DFT results

compound, space group, method, result, experiment
tetragonal InAgS2, -, r²SCAN, a-axis lattice constant 5.897 angstrom; lattice parameter c 11.33 angstrom; calculated density 4.836 g/cc; ⟨d_NN⟩ 2.501 angstrom, "a = 5.828, c = 11.19 Å (chalcopyrite, L.T., 298 K), density = 5 g/cm³ (chalcopyrite, low-temperature form)"
tetragonal Nb3CN2, No. 139, GGA-PBEsol, single-crystal elastic constant C33 707.0 GPa; single-crystal elastic constant C44 113.8 GPa; Poisson's ratio (Voigt–Reuss–Hill average) 0.271; polycrystalline longitudinal elastic wave velocity v_l 8.182 km/s; v_t (polycrystal) 4.583 km/s; Debye temperature from elastic wave velocities 689.7 K, -
C40 TiSi2, P6222, PET-MAD-S 1.6 (machine-learned potential), frequency of the lowest Γ-point optical mode (negative values denote imaginary frequencies) 148.3 cm⁻¹, -
SrPd2SiSb, I4mm, MS1, N(E) within ~0.2 eV of E_F 0.476 states/eV per atom, -